Computed values

Q: What does r2SCAN+rVV10 give for Fm-3m Cu(110) grown on R-3m Ge4As2Te7(0001) (remark: this method failed a lab check: work of separation)?
A: The work of separation per unit area is 1.43 J m⁻².

Q: What does r2SCAN+rVV10 with HSE06 band edges give for F-43m GaN(110) on Ia-3 Y2O3(110)?
A: The valence band lineup (GaN measured from Y2O3) is 1.50 eV and the conduction band lineup (GaN measured from Y2O3) is -1.18 eV.

Task: estimate the HSE06 with spin–orbit coupling result for the ZnCdSe (Zn fraction 0.4375)/ZnCdSe (Zn fraction 0.6875) interface, coherently strained to (001)-oriented InP.
Answer: conduction band lineup (Zn0.6875Cd0.3125Se measured from Zn0.4375Cd0.5625Se) 0.191 eV, valence band lineup (Zn0.4375Cd0.5625Se measured from Zn0.6875Cd0.3125Se) -0.0528 eV, calculated band gap of Zn0.4375Cd0.5625Se 1.68 eV and calculated band gap of Zn0.6875Cd0.3125Se 1.82 eV

Task: estimate the r2SCAN+rVV10 result for P4/nmm SrHBr(001) grown on Pnnm RuAs2(101).
Answer: work of separation per unit area 0.477 J m⁻², shortest interatomic distance across the interface 2.76 Å and interface dipole potential -0.542 eV

Q: What does PBEsol give for the (001) surface plane of intermetallic Sc3Ga4 (#71)?
A: The surface energy γ is 1.21 J m⁻².

Q: What does r2SCAN with HSE06 band edges give for Si(001) with a TaN overlayer (remark: this method failed a lab check: a barrier's change between two nitrides or other such compounds on Si or Ge)?
A: The n-type barrier height is 0.636 eV and the p-type barrier height is 0.483 eV.

Q: What does r2SCAN+rVV10 give for In2Se3-tet on WTe2?
A: The interlayer binding energy is 14.5 meV Å⁻², the van der Waals gap is 3.70 Å and the interface dipole energy is 0.0738 eV.

Task: estimate the r2SCAN+rVV10 with HSE06 band edges result for a film of F-43m GaAs(110) on Fm-3m BaSe(100).
Answer: valence band lineup (GaAs measured from BaSe) 0.770 eV and conduction band lineup (GaAs measured from BaSe) -0.591 eV

Q: What does r2SCAN+rVV10 with HSE06 band edges give for a film of Amm2 KNbO3(010) on P4_2/mnm SnO2(110), coincidence cell 2?
A: The valence band lineup (KNbO3 measured from SnO2) is -0.241 eV and the conduction band lineup (KNbO3 measured from SnO2) is 0.197 eV.

Task: estimate the r2SCAN+rVV10 result for Pbcm CaNb2O4(100) grown on F-43m InP(100).
Answer: work of separation per unit area 1.26 J m⁻², shortest interatomic distance across the interface 2.51 Å and interface dipole potential -0.224 eV

Q: What does r2SCAN+rVV10 give for P4/nmm Bi2OS2(001) grown on Fm-3m CaF2(110), coincidence cell 2?
A: The work of separation per unit area is 0.336 J m⁻², the shortest interatomic distance across the interface is 3.10 Å and the interface dipole potential is 0.389 eV.

Task: estimate the r2SCAN+rVV10 with HSE06 band edges result for Fm-3m TiN(100)/Pm-3m LaAlO3(110) (remark: this method failed a lab check: a barrier's change between two metals on one substrate).
Answer: n-type barrier height 0.510 eV and p-type barrier height 4.36 eV

Task: estimate the r2SCAN+rVV10 with HSE06 band edges result for a film of P-3m1 AgScSe2(10-12) on R-3m LaCuO2(01-12).
Answer: valence band lineup (AgScSe2 measured from LaCuO2) 1.26 eV and conduction band lineup (AgScSe2 measured from LaCuO2) -1.20 eV

Task: estimate the r2SCAN+rVV10 with HSE06 band edges result for I41/a CaZnF4(112) on Fd-3m Si(111), fit 2.
Answer: valence band lineup (CaZnF4 measured from Si) -4.65 eV and conduction band lineup (CaZnF4 measured from Si) 2.06 eV

Q: What does r2SCAN+rVV10 give for Pm-3m YMg(100) grown on P-4m2 InGaP2(100) [zincblende (110)] (remark: this method failed a lab check: work of separation)?
A: The work of separation per unit area is 2.76 J m⁻².

Task: estimate the r2SCAN+rVV10 result for Pm-3m SrTiO3(100) grown on R-3m Ba2NF(10-14).
Answer: work of separation per unit area 3.03 J m⁻², shortest interatomic distance across the interface 1.83 Å and interface dipole potential 2.37 eV